Simulation summary

crystal, system, functional, remark, "surface excess energy per unit area, averaged over the top and bottom surfaces and referenced to the crystal and free HF and H2O at 0 K [J/m^2]", E − E_ref (ref.: bulk monoclinic P21/c with isolated HF and H2O at 0 K) [meV per cation], "ΔE_rxn per O exchanged for 2 F (clean-slab reference, HF consumed, H2O formed, negative if favored) [eV]", absolute vacuum-level difference between the two surfaces [eV]
unsupported (001) nanosheet comprising 8 cationic layers of t-ZrO2 (P42/nmc), "both surfaces with 2 × (2 F in place of one O) per 26 Å² cell each, indexed to a 3.6 Å × 3.6 Å × 5.2 Å cell", HSE06 on r²SCAN+rVV10 geometries, "not checked against measurements; the film left that phase as it relaxed, and what it became depends on the search", -1.211, -148.9, -2.005, 0.01